* YMnO₃ (yttrium manganate) (space group No. 14): r2SCAN+U+rVV10 computed VBM–CBM gap 2.09 eV; vs experiment: YMnO3 (hexagonal, P63cm): optical gap = 1.28 eV (single crystal, 298 K, absorption edge)
* CdCoTc₂O₆ (space group No. 146): HSE06 HSE06 band gap 2.68 eV
* Sr₈Fe₃N₈ (space group No. 12): r²SCAN mass per unit volume 4.56 g/cm3, decomposition energy (negative if stable) 13 meV per atom, atomisation energy per atom 4.29 eV/atom, electronic DOS g(E_F) 0.19 per eV per atom
* Ti₅CAs₃ (space group No. 193): r²SCAN atomic volume 14.2 A^3/atom
* Na₂CoMnO₄ (space group No. 74): r²SCAN mass per unit volume 4.63 g/cm3, decomposition energy (negative if stable) 56 meV per atom, atomisation energy per atom 4.46 eV/atom
* SrCuCoF7 (space group C2/c): r²SCAN atomic volume 14.1 A^3/atom
* Ba₃Rh(CN)₃ (space group No. 176): r²SCAN atomic volume 21.6 A^3/atom
* Sr₄NiCo₂O₉ (space group No. 8): r²SCAN magnetic moment 0.00 μ_B/atom
* CsKSn2 (space group C2/c): r²SCAN mass per unit volume 3.74 g/cm3, decomposition energy (negative if stable) 24 meV per atom, atomisation energy per atom 2.39 eV/atom
* LaI (lanthanum monoiodide) (space group No. 187): r2SCAN+rVV10 magnetic moment 0.00 μ_B/atom
* RbKC₂ (space group No. 62): r²SCAN atomic volume 25.3 A^3/atom
* LaAs2 (space group P21/c): r2SCAN+rVV10 computed VBM–CBM gap 0.29 eV
* PdSeS (space group No. 7): vdW-DF3-opt2 atomic volume 20.4 A^3/atom
* CuHgSeI (space group No. 19): HSE06+D3 computed E_g (direct) 1.75 eV, mass per unit volume 7.38 g/cm3, decomposition energy (negative if stable) 1 meV per atom
* Li5Co3O8 (space group R-3m), double counting: fixed, kelvin: 600: PBEsol+DMFT at 600 K with a fixed double counting magnetic-ion share of the DMFT DOS at the gap edge where that share is smaller (0 if gapless or if a wide band sets the gap) 0.0 %
* MnFe₂TcO₆ (space group No. 7): r2SCAN+U atomic volume 10.8 A^3/atom
* Rb₂MgCrF₆ (space group No. 123): HSE06 max. atomic moment 3.20 Bohr magnetons, magnetization 0.00 T, energetic preference for ferromagnetism over the lowest-lying alternative ordering -6 meV per magnetic atom
* O1-lithium titanium disulfide: PBE ΔE_f -1.45 eV/atom
* BaCo2O4 (space group Imm2): r2SCAN+U atomic volume 15.8 A^3/atom
* Co₂Fe₂As₃S₅ (space group No. 1): r²SCAN elastic shear modulus 114.9 GPa, elastic modulus 270 GPa
* Pb₂CrWO₆ (space group No. 107), transition: Néel: r2SCAN+U fit to orders, Monte Carlo T_N from exchange constants fitted to spin-configuration energies 162 K
* Be2VN3 (space group P-3m1): r²SCAN atomic volume 8.0 A^3/atom
* Tl₂AgVS₄ (space group No. 70), gap: HSE06, wavelength: 589, thickness: 500: r2SCAN+rVV10 with independent particles and HSE06's gap ε_∞ (IPA) 7.45
* NaLaHf2O6 (space group R3): r2SCAN+rVV10 computed VBM–CBM gap 4.67 eV